{"compound": "Y4TeSSe4", "space_group": "Cm", "method": "HSE06", "mean distance from S to its 4 nearest neighbours [Å]": 2.753, "mean distance from Te to its 4 nearest neighbours [Å]": 3.079}
{"compound": "GaHgTeI", "system": "two-dimensional crystal", "method": "PBEsol", "remark": "doubtful", "ionization potential [eV]": 5.56}
{"compound": "SnAs", "space_group": "R3m", "method": "rVV10", "density of states within about 0.2 eV of the Fermi level [states/eV per atom]": 0.097}
{"compound": "In3ZrHf3", "space_group": "P63/m", "method": "HSE06", "density of states within about 0.4 eV of the Fermi level [states/eV per atom]": 0.479}